formula	method	interfacial energy σ [J/m2]
TiSi₂/diamond(111) interface	r²SCAN	2.34
TiB/InGaP₂(001) interface	r²SCAN	0.72
CaSi₂/CdTe(001) interface	r²SCAN	-0.89
PdIn/InAs(001) interface	r²SCAN	0.77
Pt₂Ge/GaN(101̄0) interface	r²SCAN	1.18
YPt3 on diamond(111)	r²SCAN	3.52
Mo₂S₃/GaN(0001̄) interface	r²SCAN	1.63
Pb/AlGaAs₂(110) interface	r²SCAN	0.62